First-principles data

crystal	case	functional	remark	core-level Al 2p3/2 binding energy (from the vacuum level of the adsorbate-free surface, calibrated to one measured line) [eV]
Al2O3(0001) (α phase, clean surface)	surface Al atom (bonded to 3 O, and to C of the adsorbate; 0.7 Å above the adsorbate-free surface's top heavy atom) beside reacted SiMe3(OMe) (split into C3H9OSi (on Al and O) and CH3 (on Al)), coverage 0.73 × 10¹⁴ cm⁻²	PBEsol ΔSCF on r2SCAN+rVV10 geometries	its lab check passed, but had no case like this; its calibration, in a metal, may not carry over; other products may be lower	77.91